AgBiO2 (space group C2/m) / r2SCAN / conduction-band effective mass: 0.49 mₑ
Cl6 Ga2 In1 Np1 (space group R3, No. 146) / r2SCAN+rVV10 / conduction-band effective mass: 28.00 mₑ
Bi2O3 (space group Pbcn) / r2SCAN / conduction-band effective mass: 0.56 mₑ
BaB2S4 (space group R-3) / r2SCAN+rVV10 / conduction-band effective mass: 1.70 mₑ
Hg1 I6 Np1 Sn1 (space group P312, No. 149) / r2SCAN+rVV10 / conduction-band effective mass: 12.00 mₑ
Ba2Ti6O11N2 (space group Cm) / r2SCAN / conduction-band effective mass: 4.00 mₑ
Li3NpSe4 (space group P2/c) / r2SCAN / conduction-band effective mass: 2.90 mₑ
Br4 Cs2 I2 Tc1 (space group I4/mmm, No. 139) / r2SCAN+rVV10 / conduction-band effective mass: 5.70 mₑ
K2 O8 S2 Zn1 (space group P2<sub>1</sub>/c, No. 14) / r2SCAN / conduction-band effective mass: 0.59 mₑ
KGaNpO5 (space group C2/c) / r2SCAN / conduction-band effective mass: 3.10 mₑ
CaLaAsSe (space group R3m) / r2SCAN+rVV10 / conduction-band effective mass: 0.36 mₑ
Cl6 Mg1 Sr2 (space group P2<sub>1</sub>/c, No. 14) / r2SCAN+rVV10 / conduction-band effective mass: 0.40 mₑ
Fr2 O3 Th1 (space group C2/m, No. 12) / r2SCAN / conduction-band effective mass: 0.37 mₑ
ordered PuOBr<sub>0.5</sub>Cl<sub>0.5</sub> (space group P4mm, No. 99) / r2SCAN+rVV10 / conduction-band effective mass: 3.80 mₑ
Cu1 La1 Se2 Sn1 Te1 (space group Cmcm, No. 63) / r2SCAN+rVV10 / conduction-band effective mass: 0.59 mₑ
Cr1 Ni1 O5 P1 (space group C2/c, No. 15) / r2SCAN+U / conduction-band effective mass: 1.40 mₑ